Computed values

diffusion of the As interstitial or interstitialcy along the Σ5 (210)[001] symmetric tilt grain boundary in diamond-cubic Si, net charge 0 e by GGA-PBEsol (remark: not checked against measurements) => activation energy for migration along [001] 0.48 eV, activation energy for migration along [1-20] 1.44 eV, migration barrier along the easiest direction, referenced to bulk 0.24 eV, migration barrier in the easiest direction minus the bulk's, plus the segregation energy -1.22 eV